Mg at the fcc Ir Σ5 (210)[001] symmetric tilt GB (one solute atom per 0.83 nm²) was studied in r2SCAN (remark: this method missed its lab check), where its segregation energy from a substitutional site in bulk Ir (negative if bound) (most stable site) equals -0.52 eV.